Computed values

hexagonal gallium nitride, substitutional Ge on the Ga site next to substitutional Fe on the Ga site (GeGa–FeGa), most stable configuration of each charge state
functional: HSE06 hybrid DFT
remark: not checked against measurements
lowest principal value of the elastic dipole (positive if it expands the crystal) (charge 0): 0.8 eV
middle principal value of the elastic dipole (positive if it expands the crystal) (charge 0): 1.7 eV
highest principal value of the elastic dipole (positive if it expands the crystal) (charge 0): 3.2 eV

theta-Al2O3 (C2/m), interstitial Be, in the lowest form on its migration path
functional: r2SCAN meta-GGA
remark: a rival form or path lies close; not checked against measurements
lowest principal value of the elastic dipole (positive if it expands the crystal) (charge +2, Fermi level at the valence band top): -0.4 eV
middle principal value of the elastic dipole (positive if it expands the crystal) (charge +2, Fermi level at the valence band top): 6.0 eV
highest principal value of the elastic dipole (positive if it expands the crystal) (charge +2, Fermi level at the valence band top): 13.0 eV

monoclinic hafnium oxide, O vacancy next to substitutional Y on the Hf site (VO–YHf), most stable configuration of each charge state
functional: HSE06 hybrid DFT
remark: not checked against measurements
lowest principal value of the elastic dipole (positive if it expands the crystal) (charge -1, Fermi level at the valence band top): 1.9 eV
middle principal value of the elastic dipole (positive if it expands the crystal) (charge -1, Fermi level at the valence band top): 5.0 eV
highest principal value of the elastic dipole (positive if it expands the crystal) (charge -1, Fermi level at the valence band top): 10.8 eV

4H-silicon carbide (#186), substitutional Mg on the Si site next to substitutional Be on the Si site (MgSi–BeSi), most stable configuration of each charge state
functional: HSE06 hybrid DFT
remark: the spin is unsure; not checked against measurements
lowest principal value of the elastic dipole (positive if it expands the crystal) (charge -2, Fermi level at the valence band top): -8.0 eV
middle principal value of the elastic dipole (positive if it expands the crystal) (charge -2, Fermi level at the valence band top): 12.5 eV
highest principal value of the elastic dipole (positive if it expands the crystal) (charge -2, Fermi level at the valence band top): 20.2 eV

w-aluminum nitride, substitutional vanadium on the Al site, most stable configuration of each charge state
functional: HSE06 hybrid DFT
remark: not checked against measurements
lowest principal value of the elastic dipole (positive if it expands the crystal) (charge +1, Fermi level at the valence band top): -0.6 eV
middle principal value of the elastic dipole (positive if it expands the crystal) (charge +1, Fermi level at the valence band top): -0.6 eV
highest principal value of the elastic dipole (positive if it expands the crystal) (charge +1, Fermi level at the valence band top): 6.0 eV

diamond cubic silicon, substitutional Se dopant next to a substitutional Pt dopant (SeSi–PtSi), most stable configuration of each charge state
functional: HSE06 hybrid DFT
lowest principal value of the elastic dipole (positive if it expands the crystal) (charge +1, Fermi level at the valence band top): -6.8 eV
middle principal value of the elastic dipole (positive if it expands the crystal) (charge +1, Fermi level at the valence band top): 1.0 eV
highest principal value of the elastic dipole (positive if it expands the crystal) (charge +1, Fermi level at the valence band top): 10.2 eV

rutile GeO2 (P42/mnm), Ta on Ge's site, in its lowest form at each charge
functional: r2SCAN meta-GGA
remark: the supercell may bias an open shell's anisotropy; not checked against measurements
lowest principal value of the elastic dipole (positive if it expands the crystal) (charge 0): 7.0 eV
middle principal value of the elastic dipole (positive if it expands the crystal) (charge 0): 14.6 eV
highest principal value of the elastic dipole (positive if it expands the crystal) (charge 0): 22.0 eV